{"compound": "cesium rubidium sulfide CsRbS", "space_group": "R-3m, No. 166", "method": "PET-OMAD-S (machine-learned potential)", "remark": "without LO-TO splitting", "highest Γ-point phonon frequency [cm⁻¹]": 163}
{"compound": "TiMo3Se2Te6", "space_group": "P3m1, No. 156", "method": "rVV10", "formation enthalpy [eV per atom]": -0.4}
{"compound": "La4Zn2O", "space_group": "I4/mmm", "method": "MACE-MPA-0 (machine-learned potential)", "bulk modulus K [GPa]": 57}
{"compound": "molybdenum boride Mo2B3", "space_group": "Imm2, No. 44", "method": "DFT-r2SCAN", "DOS within ~0.2 eV of E_F [states/eV per atom]": 0.318}
{"compound": "iridium germanide IrGe", "space_group": "P4/nmm, No. 129", "method": "DFT-r2SCAN", "ab-plane ρ × λ [10⁻¹⁶ Ω m²]": 6.440, "ρλ along the c-axis [10⁻¹⁶ Ω m²]": 19.67}
{"compound": "intermetallic NiCo5", "space_group": "P2/m, No. 10", "system": "same cell size and shape as NiCu5", "method": "PET-OMat-S (machine-learned potential)", "remark": "without LO-TO splitting", "highest Γ-point phonon frequency [cm⁻¹]": 226}
{"compound": "intermetallic ZrRuCu2", "space_group": "P4/mmm, No. 123", "method": "PET-OMat-S (machine-learned potential)", "bulk modulus K [GPa]": 169}
{"compound": "CaPdAuZn", "space_group": "R3m", "method": "DFT-PBEsol", "lowest Γ-point phonon frequency excluding acoustic modes (imaginary reported as negative) [cm⁻¹]": 73.21, "phonon-limited in-plane resistivity ρ_ab at room temperature [μΩ·cm]": 7.604, "c-axis ρ_e-ph at room temperature [μΩ·cm]": 20.68, "electron-phonon coupling strength λ": 0.303, "electron mean free path (EMFP) at room temperature [nm]": 13.00}
{"compound": "MgCd3O4", "space_group": "P-43m", "system": "+0.75% uniaxial strain along [110]", "method": "DFT-HSE06", "remark": "without LO-TO splitting", "highest Γ-point phonon frequency [cm⁻¹]": 505}
{"compound": "sodium silver aluminum sulfide NaAgAl2S4", "space_group": "I-4, No. 82", "system": "(001)-plane biaxial strain: +1%", "method": "DFT-HSE06", "lowest Γ-point phonon frequency excluding acoustic modes (imaginary reported as negative) [cm⁻¹]": 61.23}
{"compound": "Re2STe3", "space_group": "P-3m1", "method": "optPBE-vdW", "atomic volume [A^3/atom]": 25}
{"compound": "AgAuSn", "space_group": "F-43m", "method": "AM05", "atomic volume [A^3/atom]": 22}
{"compound": "intermetallic MgTiIrAl", "space_group": "F-43m, No. 216", "system": "(001)-plane biaxial strain: +0.8%", "method": "DFT-HSE06", "theoretical energy band gap [eV]": 1.6}
{"compound": "GeSn2S6", "space_group": "R-3", "method": "rVV10", "m_e* [m_0]": 0.39}
{"compound": "intermetallic Nb3Zn", "space_group": "Pm-3m, No. 221", "method": "DFT-HSE06", "atomic volume [A^3/atom]": 17}
{"compound": "copper scandium telluride CuScTe2", "space_group": "I-42d, No. 122", "method": "SCAN+rVV10", "m_e* [m_0]": 1.37}
{"compound": "PtRuNi2Si2", "space_group": "P4mm", "method": "DFT-PBEsol", "bulk modulus K [GPa]": 244}
{"compound": "intermetallic AuInSn", "space_group": "F-43m, No. 216", "method": "DFT-HSE06", "atomic volume [A^3/atom]": 24}
{"compound": "zirconium tin oxide ZrSnO4", "space_group": "C2/c, No. 15", "method": "optB86b-vdW", "theoretical energy band gap [eV]": 3.4}
{"compound": "CuBTeSe", "space_group": "Cc, No. 9", "method": "DFT-r2SCAN", "hole effective mass (harmonic mean over directions) [m_0]": 0.247, "Voigt–Reuss–Hill shear modulus [GPa]": 49.54, "Hill-averaged Young's modulus [GPa]": 124.4, "Hill-averaged Poisson ratio": 0.256, "longitudinal acoustic velocity (polycrystalline average) [km s⁻¹]": 4.985}
{"compound": "HfMoSi2C4", "space_group": "P3m1", "system": "-2% biaxial strain in the (0001) plane", "method": "DFT-HSE06", "atomic volume [A^3/atom]": 12}
{"compound": "Cu2In2TeS3", "space_group": "C2, No. 5", "method": "DFT-HSE06", "theoretical energy band gap [eV]": 1.0}
{"compound": "intermetallic PdNiAuIn", "space_group": "Pmmm, No. 47", "system": "(001)-plane biaxial strain: -2%", "method": "DFT-r2SCAN", "length of lattice vector a [Å]": 3.710, "unit-cell parameter b [Å]": 3.929, "c [Å]": 4.192, "mass density [g/cm3]": 12.96, "average nearest-neighbor distance [Å]": 2.702, "minimum first-shell coordination distance d_min of Au [Å]": 2.702}
{"compound": "yttrium indium sulfide Y2In2S", "space_group": "R-3m, No. 166", "system": "(0001)-plane biaxial strain: +1%", "method": "DFT-PBEsol", "DOS within ~0.2 eV of E_F [states/eV per atom]": 0.624, "E(ε) − E(0) [meV atom⁻¹]": 1.380, "mean in-plane normal stress in the tension-positive convention [GPa]": 0.836}
{"compound": "zinc-blende MgSe", "space_group": "F-43m, No. 216", "method": "DFT-PBEsol", "average lattice thermal conductivity at room temperature [W/(m·K)]": 18.30, "mean phonon thermal conductivity κ_ph at room temperature, excluding phonon-isotope scattering [W/(m·K)]": 19.56}
{"compound": "intermetallic MoPt3", "space_group": "Pm-3m, No. 221", "method": "DFT-PBEsol", "DOS within ~0.2 eV of E_F [states/eV per atom]": 1.157, "⟨v_F⟩ [10⁵ m/s]": 3.114, "spin polarisation of the electronic states near the Fermi level [%]": 10.39, "max. atomic spin moment m_s [μB]": 1.156}
{"compound": "barium ruthenium phosphide BaRuP", "space_group": "P4/nmm, No. 129", "system": "same cell size and shape as SrRuP", "method": "DFT-HSE06", "theoretical energy band gap [eV]": 0.0}
{"compound": "indium gallium phosphide InGa2P3", "space_group": "Cmc21, No. 36", "system": "(100)-plane biaxial strain: -2.4%", "method": "DFT-r2SCAN", "length of lattice vector a [Å]": 4.003, "unit-cell parameter b [Å]": 20.07, "c [Å]": 6.352, "mass density [g/cm3]": 4.519, "average nearest-neighbor distance [Å]": 2.357, "minimum first-shell coordination distance d_min of P [Å]": 2.320}
{"compound": "barium calcium selenide Ba3CaSe4", "space_group": "P4/mmm, No. 123", "method": "DFT-r2SCAN", "atomic volume [A^3/atom]": 34}
{"compound": "Ga4CN2O", "space_group": "I-42m, No. 121", "system": "same cell size and shape as Al4CN2O", "method": "DFT-HSE06", "theoretical direct band gap [eV]": 3.403}
{"compound": "Cs3TaSe2Po2", "space_group": "Fmm2", "method": "DFT-r2SCAN", "v_t (polycrystal) [km s⁻¹]": 0.872, "Debye characteristic temperature from elastic data [K]": 80.67}
{"compound": "PdGe2", "space_group": "Pnnm", "method": "DFT-PBEsol", "DOS within ~0.2 eV of E_F [states/eV per atom]": 0.343}